Computed values

When Fd-3m Ge(110) on Immm Na2PtO2(001) is calculated with r2SCAN+rVV10, the ideal work of separation (W_sep) is 0.534 J/m², the smallest cross-interface atomic separation is 3.03 Å and the interfacial dipole shift is 2.00 eV. We ran r2SCAN+rVV10 with HSE06 band edges on a BN (0001) (P63/mmc)/CaMg2As2 (0001) (P-3m1) heterostructure and found that its VBO (BN relative to CaMg2As2) is -3.55 eV and its CBO (BN relative to CaMg2As2) is 0.122 eV. When Amm2 BaTiO3(010) on P-4m2 InGaP2(100) [zincblende (110)] is calculated with r2SCAN+rVV10 with HSE06 band edges, the VBO (BaTiO3 relative to InGaP2) is -3.22 eV and the CBO (BaTiO3 relative to InGaP2) is -1.48 eV. When an InAs (100) (F-43m)/BiInO3 (110) (Pna21) heterostructure, coincidence cell 2 is calculated with r2SCAN+rVV10 with HSE06 band edges, the VBO (InAs relative to BiInO3) is 2.04 eV and the CBO (InAs relative to BiInO3) is -1.51 eV. When P63/mmc Mg(0001) on P4/mmm BaNb7O9(001) is calculated with r2SCAN+rVV10, the ideal work of separation (W_sep) is 1.05 J/m², the smallest cross-interface atomic separation is 2.11 Å and the CPD is 0.806 eV. When Ru (0001) (P63/mmc)/BeTe (110) (F-43m) is calculated with r2SCAN+rVV10, the smallest cross-interface atomic separation is 2.26 Å and the interfacial dipole shift is 0.991 eV. We ran r2SCAN+rVV10 on Cs2O (0001) (R-3m)/BeSe (110) (F-43m) and found that its ideal work of separation (W_sep) is 0.273 J/m², its smallest cross-interface atomic separation is 3.80 Å and its interfacial dipole shift is -1.66 eV. When TbZn (110) (Pm-3m)/MoTe2 (001) (P21/m) is calculated with r2SCAN+rVV10, the ideal work of separation (W_sep) is 1.38 J/m², the smallest cross-interface atomic separation is 2.73 Å and the CPD is -1.15 eV. We ran DFT (r2SCAN) on TiZr on amorphous HfO2 (remark: a learned potential made the glass) and found that its workfunction of the detached gate metal is 3.51 eV and its unrelaxed W_ad is 3.93 J/m². We ran DFT (r2SCAN) on BeO4SiSr (space group P4122, no. 91) and found that its volume per atom is 12 Å^3/atom. We ran r2SCAN+rVV10 on 1L-SiH/1L-BiTeI and found that its adhesion energy is 7.30 meV/Å², its d_int is 2.90 Å and its dipole-induced potential step at the interface is 0.00174 eV. We ran r2SCAN+rVV10 on CaS (100) (Fm-3m)/Mg2NF (001) (I41/amd) and found that its ideal work of separation (W_sep) is 1.21 J/m², its smallest cross-interface atomic separation is 2.48 Å and its interfacial dipole shift is 0.166 eV.